First-principles data

| Compound | Theory | Theoretical band gap of WTe2 [eV] | Theoretical band gap of MoS2 [eV] |
|---|---|---|---|
| MoS2 on WTe2 | HSE06 with r2SCAN's spin-orbit shift | 1.14 | 2.07 |